Calculated properties

Formula & Symmetry & System & Functional & Remark & Result \\
\hline
Cu$_3$Ge & Pm$\bar{3}$m & +1.5% shear strain between [001] and [110] & MS1 & - & density of states N(E) averaged over approximately E$_F$ ± 0.2 eV 0.299 states/eV per atom; average v$_F$ 10.12 10⁵ m/s; E(ε) − E(0) 0.571 meV/atom; shear component of the stress tensor 1.012 GPa \\
Zr$_4$PtGa & I422 & - & DFT (PBEsol) & - & density of states N(E) averaged over approximately E$_F$ ± 0.2 eV 1.001 states/eV per atom \\
ScC$_2$ & C2/m & - & WC & - & density of states N(E) averaged over approximately E$_F$ ± 0.2 eV 0.108 states/eV per atom \\
FeCoPtNi & P2/m & +2% biaxial strain in the (100) plane, other dimensions held & vdW-DF-C09 & - & density of states N(E) averaged over approximately E$_F$ ± 0.2 eV 0.888 states/eV per atom; average v$_F$ 3.231 10⁵ m/s; spin polarisation in the vicinity of the Fermi level -57.54 %; max. atomic spin moment m$_s$ 2.866 μB \\
NbW$_2$ & Fd$\bar{3}$m & - & r2SCAN+rVV10 & - & density of states N(E) averaged over approximately E$_F$ ± 0.2 eV 0.997 states/eV per atom \\
Ti$_5$WCo$_4$ & P4/mmm & - & DFT-LDA & - & density of states N(E) averaged over approximately E$_F$ ± 0.2 eV 1.045 states/eV per atom \\
VSe$_2$ & R$\bar{3}$m & on the lattice of SnSe2 & r2SCAN+D3(BJ) & - & density of states N(E) averaged over approximately E$_F$ ± 0.2 eV 0.825 states/eV per atom; spin polarisation in the vicinity of the Fermi level 78.33 %; max. atomic spin moment m$_s$ 1.613 μB \\
WCu$_3$Ni$_4$ & I4/mmm & - & r2SCAN meta-GGA & - & density of states N(E) averaged over approximately E$_F$ ± 0.2 eV 0.562 states/eV per atom \\
Cr$_3$Ge & Fm$\bar{3}$m & -1% biaxial strain in the (111) plane & r2SCAN+SOC & - & density of states N(E) averaged over approximately E$_F$ ± 0.2 eV 0.650 states/eV per atom; max. atomic spin moment m$_s$ 2.201 μB; magnitude of the largest atomic orbital magnetic moment 0.013 μB \\
ZrTiCrC & P-6m2 & - & MS0 & doubtful & density of states N(E) averaged over approximately E$_F$ ± 0.2 eV 0.684 states/eV per atom; spin polarisation in the vicinity of the Fermi level -15.28 %; max. atomic spin moment m$_s$ 1.847 μB \\
Lu5Cu4Al & P4/mmm & - & OFR2 & - & density of states N(E) averaged over approximately E$_F$ ± 0.2 eV 0.576 states/eV per atom \\
Hf$_4$TiMo & Amm2 & at 4 GPa & r2SCAN meta-GGA & - & density of states N(E) averaged over approximately E$_F$ ± 0.2 eV 1.050 states/eV per atom \\
V$_6$GaRh & Pm$\bar{3}$ & - & MVS & - & density of states N(E) averaged over approximately E$_F$ ± 0.2 eV 0.995 states/eV per atom \\
Co$_2$PtPd & P4/mmm & +0.5% uniaxial strain along [001] & r2SCAN meta-GGA & - & density of states N(E) averaged over approximately E$_F$ ± 0.2 eV 0.778 states/eV per atom; spin polarisation in the vicinity of the Fermi level -62.95 %; max. atomic spin moment m$_s$ 2.164 μB; orbital moment m$_{orb}$ of the most strongly magnetic element 0.103 μB; tension-positive uniaxial stress 1.030 GPa \\
FeRhCu & P4/nmm & - & DFT-LDA & - & density of states N(E) averaged over approximately E$_F$ ± 0.2 eV 1.135 states/eV per atom; spin polarisation in the vicinity of the Fermi level -6.08 %; max. atomic spin moment m$_s$ 2.164 μB; E$_{MAE}$ (easy axis > 0) 0.054 meV/atom; volumetric magnetocrystalline anisotropy K$_{mc}$ (positive for easy axis, negative for easy plane) 0.713 MJ/m³; orbital moment m$_{orb}$ of the most strongly magnetic element 0.082 μB \\
LaCoGe & P4/nmm & -1.5% biaxial strain in the (001) plane & mBEEF & - & density of states N(E) averaged over approximately E$_F$ ± 0.2 eV 0.517 states/eV per atom; spin polarisation in the vicinity of the Fermi level 17.88 %; max. atomic spin moment m$_s$ 0.596 μB \\
La$_2$Au$_4$Zn$_2$AlGa & C222 & - & r2SCAN+SOC & doubtful: the k-mesh, or the interpolation on it, may be too coarse & density of states N(E) averaged over approximately E$_F$ ± 0.2 eV 0.591 states/eV per atom \\
SnGe2Pb2 & Imm2 & - & DFT (PBEsol) & - & density of states N(E) averaged over approximately E$_F$ ± 0.2 eV 0.194 states/eV per atom \\
HfTa$_3$Si$_2$Ge$_2$ & Pm & - & LAK & - & density of states N(E) averaged over approximately E$_F$ ± 0.2 eV 0.493 states/eV per atom \\
NbGeO$_4$ & Cmmm & +1% biaxial strain in the (001) plane & r2SCAN meta-GGA & - & density of states N(E) averaged over approximately E$_F$ ± 0.2 eV 0.239 states/eV per atom; E(ε) − E(0) 2.624 meV/atom; mean biaxial stress (tension positive) 4.518 GPa \\
Y$_3$ZrIr$_2$Rh$_2$ & P4mm & - & DFT (PBEsol) & - & density of states N(E) averaged over approximately E$_F$ ± 0.2 eV 0.502 states/eV per atom \\
Mn4Co3Ni & P4/mmm & - & DFT-LDA & - & density of states N(E) averaged over approximately E$_F$ ± 0.2 eV 1.050 states/eV per atom; spin polarisation in the vicinity of the Fermi level 48.27 %; G$_{VRH}$ 104.4 GPa; E$_{Hill}$ 270.9 GPa; second-order elastic constant C$_{11}$ 318.0 GPa; second-order elastic constant C$_{12}$ 184.6 GPa \\
MnFeCo3Ni3 & C2/m & on the lattice of MnFePd3Ni3 & r2SCAN meta-GGA & - & density of states N(E) averaged over approximately E$_F$ ± 0.2 eV 0.602 states/eV per atom; spin polarisation in the vicinity of the Fermi level -47.75 %; max. atomic spin moment m$_s$ 3.778 μB \\
Nb$_4$CdGaC$_2$ & P$\bar{6}$m2 & on the lattice of Nb4InGaC2 & AM05 & - & density of states N(E) averaged over approximately E$_F$ ± 0.2 eV 0.390 states/eV per atom \\